DFT results

monoclinic In2Ga2AlAs5(010) surface in Cm, No. 8, 8.2 Å film; LDA; conduction band minimum below the vacuum level: 4.24 eV
orthorhombic AlGa2PAs2(100) surface in Imm2, No. 44, 4.0 Å film; PBE; conduction band minimum below the vacuum level: 3.65 eV
HfSiO4 in F-43m, (110) surface, 5.8 Å film; PBE; conduction band minimum below the vacuum level: 4.41 eV
fluorite CdF2(111) surface in Fm-3m, No. 225, 12.7 Å film; HSE06@PBE; conduction band minimum below the vacuum level: 4.90 eV; vs measured: CdF2 (fluorite, Fm-3m): electron affinity = 4 eV (single crystal, photoemission yield)
MoSTe, sheet; PBE (remark: doubtful); conduction band minimum below the vacuum level: 4.85 eV
zinc-blende AlAs(110) surface in F-43m, No. 216, 6.1 Å film; rSCAN; conduction band minimum below the vacuum level: 5.05 eV; vs measured: AlAs (F-43m): electron affinity = 3.5 eV (approximate value)
zinc-blende Si0.5Ge0.5(110) surface, 9.9 Å film, hydrogen-capped; RPBE; conduction band minimum below the vacuum level: 3.33 eV
rhombohedral BiSbSeTe2 in R3m, No. 160, 2D sheet, 3 layers; PBE (remark: doubtful); conduction band minimum below the vacuum level: 4.21 eV
zinc-blende GaAs(110) surface in F-43m, No. 216, 16.0 Å film; LDA; conduction band minimum below the vacuum level: 4.33 eV; vs measured: electron affinity = 4.07 eV (single crystal, (110) face, photoelectric threshold minus gap)
trigonal ordered Cd0.5Mg0.5Te(11-20) surface in P3m1, No. 156, 11.4 Å film; HSE06@PBE; conduction band minimum below the vacuum level: 3.33 eV
ilmenite CdSnO3(11-20) surface, 11.0 Å film; revPBE; conduction band minimum below the vacuum level: 5.26 eV
SnGe2SeTe2 in Cm, (010) surface, 6.3 Å film; PW91; conduction band minimum below the vacuum level: 4.03 eV
θ-Al2O3(001) surface, 11.0 Å film; PBE; conduction band minimum below the vacuum level: 3.81 eV; vs measured: Al2O3 (phase not stated): electron affinity = 1.92 eV
α-SnS in Pnma, (010) surface, 4.0 Å film; HSE06; conduction band minimum below the vacuum level: 3.62 eV; vs measured: SnS (Pnma): electron affinity = 3.65 eV (single crystal, 300 K, XPS and IPES)
orthorhombic ordered AlP0.2As0.8(100) surface in Imm2, No. 44, 8.0 Å film; LDA; conduction band minimum below the vacuum level: 4.49 eV
Janus PtSSe, 2D sheet, 2 layers; LDA (remark: doubtful); conduction band minimum below the vacuum level: 5.58 eV
LiBSe2 in P3m1, (11-20) surface, 7.0 Å film; PBE+D3(BJ); conduction band minimum below the vacuum level: 3.42 eV
tetragonal PbO in P4/nmm, No. 129, 2D sheet, 4 layers; r²SCAN+rVV10; conduction band minimum below the vacuum level: 2.61 eV
Al3PAs2 in I-4m2, (100) surface, 10.0 Å film; HSE06@PBE; conduction band minimum below the vacuum level: 4.29 eV
cristobalite-like GeSe2 in I-42d, (110) surface, 8.1 Å film; PBE; conduction band minimum below the vacuum level: 4.40 eV
hexagonal GaS, 2D sheet, 1 layer; revPBE+D3(BJ) (remark: doubtful: the cell isn't fully relaxed); conduction band minimum below the vacuum level: 3.52 eV
TiS3, neutral Ti vacancy (V_Ti) in a sheet, 32-atom cell; HSE06 (remark: doubtful); conduction band minimum below the vacuum level: 5.21 eV
ScInN2 in P4/mmm, (110) surface, 9.1 Å film; PBE0; conduction band minimum below the vacuum level: 2.88 eV
monoclinic Ga3Al2P4As(010) surface in Cm, No. 8, 5.8 Å film; PBE; conduction band minimum below the vacuum level: 4.96 eV
tetragonal AgInS2(110) surface, 4.2 Å film; LDA; conduction band minimum below the vacuum level: 4.25 eV
orthorhombic CaCl2(001) surface in Pnnm, No. 58, 4.1 Å film; optB88-vdW; conduction band minimum below the vacuum level: 2.19 eV
trigonal HgSiN2(11-20) surface in P3m1, No. 156, 6.3 Å film; PBE (remark: doubtful: the cells may differ in a second way, such as a distortion that only some of them made, so their differences needn't come from the stated change); conduction band minimum below the vacuum level: 3.77 eV
rhombohedral BiSbSe2Te in R3m, No. 160, 2D sheet, 2 layers; PBE+D3(BJ) (remark: doubtful); conduction band minimum below the vacuum level: 5.19 eV
α-cristobalite SiO2(100) surface in P4_12_12, No. 92, 7.5 Å film; HSE06; conduction band minimum below the vacuum level: 1.77 eV; vs measured: SiO2 (amorphous): electron affinity = 0.9 eV (298 K)
trigonal Mg3ICl5 in P31m, No. 157, 2D sheet, 2 layers; r²SCAN+D3(BJ); conduction band minimum below the vacuum level: 1.82 eV
trigonal SrMg2N2(11-20) surface in P-3m1, No. 164, 7.3 Å film; PBE; conduction band minimum below the vacuum level: 2.71 eV
2H-PbI2, 2D sheet, 4 layers; HSE06@PBE; conduction band minimum below the vacuum level: 3.65 eV